{"formula": "Ti2N2FBr", "case": "2D sheet", "xc": "PET-OMat-S (machine-learned potential)", "lowest zone-center optical phonon frequency (negative if imaginary) [cm-1]": -84.59}
{"formula": "RuIrGeSi", "sg": "P4mm", "xc": "DFT-PBEsol", "lowest zone-center optical phonon frequency (negative if imaginary) [cm-1]": 52.23}
{"formula": "ordered AlP0.25Sb0.75", "sg": "Pmm2", "xc": "MACE-MPA-0+D3(BJ) (machine-learned potential)", "lowest zone-center optical phonon frequency (negative if imaginary) [cm-1]": 62.32}
{"formula": "BiSbSeTe2", "case": "sheet, +2% biaxial strain in its plane", "xc": "DFT-PBE", "lowest zone-center optical phonon frequency (negative if imaginary) [cm-1]": 37.12}
{"formula": "ZnTiCo6C2", "sg": "P4/mmm", "xc": "MACE-MPA-0 (machine-learned potential)", "lowest zone-center optical phonon frequency (negative if imaginary) [cm-1]": 103.1}
{"formula": "NbW", "sg": "Cmmm", "case": "at 12 GPa", "xc": "DFT-PBE", "lowest zone-center optical phonon frequency (negative if imaginary) [cm-1]": 170.1}
{"formula": "hydrophilite (CaCl2)", "case": "-2.4% equibiaxial strain in (010)", "xc": "DFT-PBE", "lowest zone-center optical phonon frequency (negative if imaginary) [cm-1]": 41.68, "average ε_∞": 2.777, "long-wavelength refractive index n_∞ averaged over polarisation directions": 1.667, "experiment": "unstrained CaCl2 (Pnnm): refractive index = 1.52 (at 589 nm, 298 K)"}
{"formula": "In4AsN3", "sg": "P-43m", "xc": "DFT-PBE", "lowest zone-center optical phonon frequency (negative if imaginary) [cm-1]": 82.12}
{"formula": "TiNbSi2", "sg": "Pmmm", "xc": "DFT (LDA)", "lowest zone-center optical phonon frequency (negative if imaginary) [cm-1]": -74.26}
{"formula": "ordered W0.5Mo0.5S2", "case": "2D sheet, both in-plane lattice constants changed by +1.5%", "xc": "DFT (LDA)", "lowest zone-center optical phonon frequency (negative if imaginary) [cm-1]": 140.9}
{"formula": "trigonal Te", "case": "uniaxial [1-100] strain of -4.5%", "xc": "PBE+D3(BJ)", "lowest zone-center optical phonon frequency (negative if imaginary) [cm-1]": 74.50}
{"formula": "tausonite (SrTiO3)", "case": "uniaxial [110] strain of -2.4%", "xc": "DFT-PBEsol", "lowest zone-center optical phonon frequency (negative if imaginary) [cm-1]": -110.5, "average ε_∞": 6.348, "long-wavelength refractive index n_∞ averaged over polarisation directions": 2.519, "experiment": "unstrained SrTiO3 (Pm-3m): electronic permittivity = 6.1 (refractive index squared), refractive index = 2.2907 (at 1400 nm)"}
{"formula": "ZrSiO4", "sg": "Cmmm", "xc": "DFT-PBE", "lowest zone-center optical phonon frequency (negative if imaginary) [cm-1]": 144.4}
{"formula": "CsSnI2Br perovskite", "sg": "P4/mmm", "xc": "DFT-PBEsol", "lowest zone-center optical phonon frequency (negative if imaginary) [cm-1]": -54.91}
{"formula": "MoSe2", "case": "2D sheet, lattice parameters set to MoS2 values", "xc": "PET-OMAD-S (machine-learned potential)", "lowest zone-center optical phonon frequency (negative if imaginary) [cm-1]": 164.2}
{"formula": "ordered Zr2Al0.5In0.5", "sg": "P-6m2", "xc": "PET-OMAD-S (machine-learned potential)", "lowest zone-center optical phonon frequency (negative if imaginary) [cm-1]": 76.48}